At the r²SCAN level, Sc3S4 (I4/mmm) shows a phonon-limited resistivity at 300 K along the most conductive direction (r2SCAN, with any spin-orbit correction) of 24.32 μΩ-cm.
According to r2SCAN, for the best-conducting or the mean polarisation, L12 SnMg3 (remark: above a zero of ε1 at 1.03 eV that is too damped to count) has a lowest plasmon energy for the most conductive or the average polarisation of 12.46 eV.
At the r2SCAN+rVV10 level, IrGaSe3 (P-3m1, No. 164) (remark: without scattering by electrons) shows a r2SCAN-BTE κl ∥ a at 300 K of 26.88 W/m·K, a lattice thermal conductivity along the b axis at 300 K (BTE, r2SCAN) of 26.88 W/m·K, a lattice thermal conductivity along [001] at 300 K obtained by solving the BTE with r2SCAN force constants of 1.05 W/m·K, a κL (avg., isotopically pure, 300 K, r2SCAN-BTE) of 19.11 W/m·K and a κL along the highest-κ direction at 300 K (r2SCAN, BTE) of 26.88 W/m·K.
At the r2SCAN+rVV10 level, ZnCd3Mg4Te8 (P-4, No. 81) shows a pressure derivative of the average refractive index (dn/dP) of -0.28 10⁻³ per GPa, a maximum stress-optic constant C of 37.29 per TPa, a maximum M2 (longitudinal acoustic mode) of 5.21 10⁻¹⁵ s³/kg and a highest value of the Brillouin figure n⁷p²/(ρv) of 33.3 10⁻⁹ m² s/kg.
At the r²SCAN level, CuTaS2 (R3m) shows a ρ of 7.87 g/cm^3 and a cohesive energy (E_coh) of 5.27 eV/atom.
According to r2SCAN+rVV10, MgSnAs8 (C2221) has a bulk modulus of 51 GPa.
At the r²SCAN level, OsIr3Al4 (Im-3m) shows a shear modulus μ of 150 GPa and a tensile modulus of 377 GPa.
At the Meep, on r2SCAN with the gap of HSE06 level, NbGaBa2O6 (Fm-3m, No. 225) shows an extinction ratio of the wire grid at 193 nm of 41.4 dB and a transmission of the wire grid at 193 nm of 28 %.
At the Boltzmann equation in r2SCAN level, α-Ga2O3 (R-3c, No. 167) shows a r2SCAN BTE coherent share of κ_lat at 300 K of 3.51 %, a max/min LTC anisotropy at 300 K (DFT-r2SCAN + BTE) of 1.19, a lattice thermal conductivity along the least conductive direction at 300 K (BTE, r2SCAN) of 14.19 W/m·K, a mean relative phonon linewidth at 300 K (r2SCAN) of 2.0 % and an average lattice thermal conductivity at 300 K from the Boltzmann transport equation with r2SCAN of 15.11 W/m·K. In experiments on Ga2O3 (β, C2/m), the thermal conductivity is 21 W/(m K).
According to r²SCAN, the (100) face of normal spinel Al2MgO4 has a surface energy of 1.41 J/m². Experimentally, Al2MgO4 (spinel, Fd-3m) has a mean surface energy of 1.8 J/m² (surface enthalpy, average over faces, derived indirectly, oxide melt solution calorimetry).
At the r²SCAN level, CoErB2 (Pnma, No. 62) (remark: 4f moments left out) shows a net spin moment of 0.00 μB/atom.
At the r²SCAN level, Os2ReZr6 (I4/mcm, No. 140) shows a net spin moment of 0.00 μB/atom.
At the r2SCAN+rVV10 level, ordered Mg0.5Zn0.5In (P4/mmm, No. 123) shows a shear modulus μ of 14 GPa and a tensile modulus of 39 GPa.
At the Meep, on r2SCAN+rVV10 level, Os13Ag8Te26 (C2/m, No. 12) (gap: HSE06, wavelength: 365, period: 100, width: 30, height: 150) shows an extinction ratio of the wire grid at 365 nm of 40.5 dB and a transmission of the wire grid at 365 nm of 62 %.
According to HSE06+D3, ZrCaS3 (Pnma, No. 62) has an E_form of -2.03 eV/atom.
At the r2SCAN with the gap of HSE06, with independent particles level, 3R-WS2 (R3m) (gap: HSE06) shows a maximum principal long-wavelength index of refraction of 3.54 and an effective single-oscillator energy of 4.2 eV.